Within PET-OMat-S (machine-learned potential), ordered ScP0.25Sb0.75 (No. 65) is found to have a lowest optical phonon at the zone centre (negative if imaginary) of 75.26 cm⁻¹.
Ba2CaO3 (C2/c) was studied in r2SCAN (remark: without LO-TO splitting), where its highest zone-center phonon frequency equals 565 cm-1.
Within HSE06, CdHgZn2S4 (No. 111) (+5.4% shear strain between [110] and [001]) (remark: without LO-TO splitting) is found to have a highest zone-center phonon frequency of 306 cm-1.
YLuCo2C2 (No. 69) was studied in PBEsol, where its volume equals 14.2 Å³/atom.
CuPt-type GaAs0.5Sb0.5 was studied in SG4, where its formation energy equals -0.14 eV/atom.
Within HISS, Ta3Ga (No. 123) (remark: without LO-TO splitting) is found to have a highest zone-center phonon frequency of 209 cm-1.
Ca2PdSi (Amm2) was studied in PBEsol, where its phonon-limited resistivity at 300 K equals 34.7 μΩ cm.
Within PBEsol, Rb2SBr4I2 (No. 12) (remark: doubtful) is found to have a mean electronic relative permittivity of 6.472 and a long-wavelength refractive index (mean over directions) of 2.544.
Within AM05, Cu2Sn3 (P-3m1) is found to have a formation energy of 0.07 eV/atom.
Within SevenNet-l3i5 (machine-learned potential), TmBi2O4I (No. 123) is found to have a formation energy of -1.96 eV/atom.
ordered CdS0.75Te0.25 (No. 8) (-0.5% uniaxial strain along [100]) was studied in PBEsol, where its energy relative to the unstrained cell equals 0.093 meV/atom and its uniaxial stress, positive in tension equals -0.220 GPa.
Within r2SCAN+D3(BJ), Hf2PS2 (R-3m) is found to have a lowest optical phonon at the zone centre (negative if imaginary) of 77.63 cm⁻¹.